HSE06 run on WTiSi₂C₄ (P3m1, #156) finished: average DOS within approximately ±0.4 eV of the Fermi level = 0.218 states/eV per atom
r²SCAN run on TiCu₂ (P6₃/mmc, #194), Zn-for-Cu substitution (Zn_Cu) (site 1 of 2), substituted fraction x = 1/24 finished: average DOS within approximately ±0.4 eV of the Fermi level = 0.739 states/eV per atom, spin polarization near the Fermi level = 17.12 %, net spin magnetic moment per cell = 20.37 μB, highest spin magnetic moment among all atomic sites = 1.280 μB
vdW-DF-cx run on Zr₃Zn₃N (Fd-3m, #227) finished: average DOS within approximately ±0.4 eV of the Fermi level = 0.655 states/eV per atom
PBEsol run on CaRh₃GaGe (P-6m2, #187), Li-for-Ga substitution (Li_Ga), substituted fraction x = 1/6 finished: average DOS within approximately ±0.4 eV of the Fermi level = 0.528 states/eV per atom
r2SCAN+D3(BJ) run on ZrGa2-type TiAl₂, Ru-for-Ti substitution (Ru_Ti), substituted fraction x = 1/12 finished: average DOS within approximately ±0.4 eV of the Fermi level = 0.468 states/eV per atom
mBEEF run on HfTa₅N₆ (P-3m1, #164) finished: average DOS within approximately ±0.4 eV of the Fermi level = 0.300 states/eV per atom
AM05 run on BaAl₂Ge₂ (I4/mmm, #139), Ga-for-Ge substitution (Ga_Ge), substituted fraction x = 1/10 finished: average DOS within approximately ±0.4 eV of the Fermi level = 0.289 states/eV per atom
WC run on Y2FeAl4Ga2 (I4/mmm) finished: average DOS within approximately ±0.4 eV of the Fermi level = 0.471 states/eV per atom, spin polarization near the Fermi level = -34.64 %, highest spin magnetic moment among all atomic sites = 1.407 μB
PBEsol run on TiRh₂Pd (P4/mmm, #123) finished: average DOS within approximately ±0.4 eV of the Fermi level = 0.803 states/eV per atom
r2SCAN+D3(BJ) run on TaMoSSe₃ (P3m1, #156), As-for-S substitution (As_S) (next to 3 Mo), substituted fraction x = 1/6 finished: average DOS within approximately ±0.4 eV of the Fermi level = 0.442 states/eV per atom
HSEsol run on pentatitanium trisilicide (Ti₅Si₃) (P6₃/mcm, #193), Nb-for-Ti substitution (Nb_Ti) (15-fold site), 10% Nb substitution finished: average DOS within approximately ±0.4 eV of the Fermi level = 0.453 states/eV per atom
HSE06 run on ZrV₄Ru₅ (P4/mmm, #123), neutral antisite Zr on the Ru sublattice (Zr_Ru) (14-fold site), simulation box of 40 atoms finished: average DOS within approximately ±0.4 eV of the Fermi level = 0.672 states/eV per atom
r²SCAN run on MgRhCo₂C (Pmmm, #47), Li-for-Mg substitution (Li_Mg), substituted fraction x = 1/6 finished: average DOS within approximately ±0.4 eV of the Fermi level = 0.548 states/eV per atom, spin polarization near the Fermi level = -18.95 %, net spin magnetic moment per cell = 12.09 μB, highest spin magnetic moment among all atomic sites = 1.229 μB
r2SCAN+SOC run on Zr₆B₂CS₃ (P-1, #2), neutral antisite C on the B sublattice (C_B), simulation box of 36 atoms finished: average DOS within approximately ±0.4 eV of the Fermi level = 0.309 states/eV per atom
TASK run on ZrNb₃N₄ (P-6m2, #187), neutral Nb vacancy (V_Nb) (site 1 of 2), simulation box of 32 atoms finished: average DOS within approximately ±0.4 eV of the Fermi level = 0.273 states/eV per atom
r2SCAN-L run on Ba2Pd6SiP (R-3m), neutral Si-on-Pd antisite, 30-atom cell finished: average DOS within approximately ±0.4 eV of the Fermi level = 0.371 states/eV per atom
r²SCAN run on HfZr₄NbN₆ (P3m1, #156), S-for-N substitution (S_N) (site 5 of 6), substituted fraction x = 1/18 finished: average DOS within approximately ±0.4 eV of the Fermi level = 0.341 states/eV per atom
HSE06 run on InSb-IV (Cmcm), Ti substituting for In (site 1 of 2), 1 in 12 finished: average DOS within approximately ±0.4 eV of the Fermi level = 0.329 states/eV per atom
GFN1-xTB (tight binding) run on Ge8SiC (Imm2), As substituting for Si, 1 in 5 finished: average DOS within approximately ±0.4 eV of the Fermi level = 0.168 states/eV per atom
HSE03 run on Ta₂WSe₂Te₄ (P3m1, #156), neutral Ta vacancy (V_Ta) (site 1 of 2), simulation box of 36 atoms (remark: doubtful: the cells may differ in a second way, such as a distortion that only some of them made, so their differences needn't come from the stated change) finished: average DOS within approximately ±0.4 eV of the Fermi level = 0.332 states/eV per atom
PBEsol run on Sc₈As₃Se₄ (C2/m, #12), Ga-for-As substitution (Ga_As) (site 2 of 2), substituted fraction x = 1/6 finished: average DOS within approximately ±0.4 eV of the Fermi level = 0.462 states/eV per atom
r²SCAN run on Mg₃Pd₂Ag₃ (P-62m, #189), Cd-for-Mg substitution (Cd_Mg), substituted fraction x = 1/9 finished: average DOS within approximately ±0.4 eV of the Fermi level = 0.311 states/eV per atom
PBEsol run on SrMgInAl₂ (Imm2, #44), Ba-for-Sr substitution (Ba_Sr), substituted fraction x = 1/9 finished: average DOS within approximately ±0.4 eV of the Fermi level = 0.309 states/eV per atom
PBEsol run on CaNi4Sn2 (I4/mcm), Fe substituting for Ni, 1 in 16 finished: average DOS within approximately ±0.4 eV of the Fermi level = 0.722 states/eV per atom, spin polarization near the Fermi level = -12.09 %, highest spin magnetic moment among all atomic sites = 2.389 μB